DFT results

Crystal & Symmetry & Case & Functional & Remark & Result \\
\hline
diamond cubic Si & Fd-3m & C on Si's site next to interstitial N, net spin 0 μB at charge +1 and 1 μB at charge 0 & r2SCAN meta-GGA & other motions may carry the capture; the carrier changes its orbital on the way; such barriers missed their lab check, and real ones can be far lower & Marcus barrier for electron capture in charge state +1 0.25 eV \\
β-Ga$_2$O$_3$ & - & vacancy-C pair (v$_{O}$–C$_{O}$), at O sites with 3 Ga neighbors (average 1.91 Å) and 4 Ga neighbors (average 2.01 Å), spin moment 1 μB in the -1 charge state and 0 μB in the -2 charge state, with the -2 charge state in a metastable structure & HISS & one charge is never the lowest (negative U); the host also self-traps holes; such barriers missed their lab check, and real ones can be far lower & non-radiative hole-capture barrier by Marcus theory, starting from charge state -2 2.48 eV \\
4H-SiC & P6$_3$mc & Sc-P pair (Sc$_{Si}$–P$_{C}$), on the quasi-cubic site of C and the quasi-cubic site of Si, net spin 1 μB at charge +1 and 0 μB at charge 0 & DD-r2SCAN & such barriers missed their lab check, and real ones can be far lower & non-radiative hole-capture barrier by Marcus theory, starting from charge state 0 0.00 eV \\
HfZrO$_4$ & Pc & C on the O site, initial O site with Hf×2, Zr×2 at ⟨d⟩ = 2.19 Å, final O site after gaining an electron with Hf×2, Zr×2 at ⟨d⟩ = 2.19 Å, spin moment 0 μB at q = +4, 1 μB at q = +3, metastable configuration for q = +3 & HISS & it has rearranged away from the named sites; the carrier changes its orbital on the way; such barriers missed their lab check, and real ones can be far lower & Marcus barrier for electron capture in charge state +4 0.01 eV \\
GaP & - & Rh on the Ga site, N↑ − N↓ equivalent to 1 μB at q = +1 and 0 μB at q = 0 & HSE06 hybrid DFT & the spin is unsure; a lower electronic state was found; the carrier changes its orbital on the way; such barriers missed their lab check, and real ones can be far lower & non-radiative hole-capture barrier by Marcus theory, starting from charge state 0 0.04 eV \\
α-quartz SiO$_2$ & - & vacancy-F pair (v$_{O}$–F$_{O}$), total spin moment of 1 μB in the +2 charge state and 0 μB in the +1 charge state, with a metastable structure in the +1 charge state & HSE06 hybrid DFT & one charge is never the lowest (negative U); the pair isn't bound at some charges; such barriers missed their lab check, and real ones can be far lower & Marcus barrier for electron capture in charge state +2 1.87 eV; ΔE$_b$ for hole capture, q = +1 (classical, from potential energy curves along the configuration coordinate) 0.15 eV; non-radiative hole-capture barrier by Marcus theory, starting from charge state +1 0.06 eV \\
monoclinic HfO2 & P21/c & C on O's site next to a vacancy of O, on the O site with 4 Hf neighbours at a mean 2.20 Å and the O site with 3 Hf neighbours at a mean 2.08 Å, net spin 1 μB at charge +1 and 0 μB at charge 0 & HISS & one charge is never the lowest (negative U); the host also self-traps holes; such barriers missed their lab check, and real ones can be far lower & non-radiative hole-capture barrier by Marcus theory, starting from charge state 0 0.79 eV \\
diamond (C) & - & vacancy-N pair (v$_{C}$–N$_{C}$), N↑ − N↓ equivalent to 0 μB at q = +1 and 1 μB at q = 0 & DD-r2SCAN & may be a broken-symmetry spin state; such barriers missed their lab check, and real ones can be far lower & non-radiative hole-capture barrier by Marcus theory, starting from charge state 0 0.80 eV \\